Computed values

Formula, Symmetry, Case, Theory, Result
cubic InLi2Pd, #216, "wavelength: 532, thickness: 10", GGA-PBEsol, least plasma energy over polarisations 7.22 eV; ratio of the second-greatest to the greatest of the three principal plasma energies 1; reflectance at 532 nm 74 %; plasmonic quality −ε1/ε2 at 532 nm 2.08; lightness L* 90; redness a* 1
orthorhombic Bi2SnSr2, #71, "wavelength: 1550, thickness: 10", GGA-PBEsol, least plasma energy over polarisations 1.98 eV; ratio of the second-greatest to the greatest of the three principal plasma energies 0.68; reflectance at 1550 nm 50 %; plasmonic quality −ε1/ε2 at 1550 nm 0.10; lightness L* 79; redness a* -1
Pd5InAl2, I4/mmm, "wavelength: 633, thickness: 10", GGA-PBEsol, least plasma energy over polarisations 5.56 eV; ratio of the second-greatest to the greatest of the three principal plasma energies 0.85; reflectance at 633 nm 63 %; plasmonic quality −ε1/ε2 at 633 nm 0.62; lightness L* 80; redness a* 1
tetragonal SiTi2, #140, "wavelength: 633, thickness: 10", GGA-PBEsol, least plasma energy over polarisations 2.61 eV; ratio of the second-greatest to the greatest of the three principal plasma energies 0.66; reflectance at 633 nm 55 %; plasmonic quality −ε1/ε2 at 633 nm 0.00; lightness L* 78; redness a* 3